crystal  case  theory  remark  monolayer formation energy per molecule from the uncoated substrate and the vapor (negative values favorable) [eV]
bare Cu(111)  ordered monolayer of the alcohol C4H10O (R-OH → RO* + ½ H2, R = butyl), 5.21 molecules per nm², 2 per cell  optB88-vdW on rev-vdW-DF2 geometries  not checked against measurements  -0.60